Ni3Ag3Al2 in No. 25 by PW91 => electronic DOS in a window of about ±0.4 eV centered on the Fermi energy 0.587 states/eV per atom
MgZr2TiBi2 in Immm, (100) surface, 4.2 Å film by PBEsol => calculated bandgap 0.00 eV
rock-salt HfC (001), 11.6 Å film by r2SCAN => WF 4.18 eV [experiment: HfC (Fm-3m): work function 3.4 eV]
corundum-type In2O3 in No. 167, Ge_In, 1 in 16 by r2SCAN+rVV10 => calculated widest gap in the density of states around E_F 1.616 eV, calculated occupied-unoccupied gap 0.000 eV [experiment: undoped In2O3 (corundum (α), R-3c): optical gap 3.7 eV]
SnSi5 in Imm2, (010) surface, 5.9 Å film, hydrogen-capped by r2SCAN => ionization potential 4.46 eV
Mg2BeCd2Te5 in No. 160 by PBE => elastic-constant Debye temperature T_D 180.3 K
ScGaN2 (11-20) in No. 156, 8.5 Å film by PBEsol => ionization potential 4.16 eV
LiNbO3-type TiFeO3, V_Ti^0, 40-atom cell, from the pure elements by PBE => formation enthalpy 4.77 eV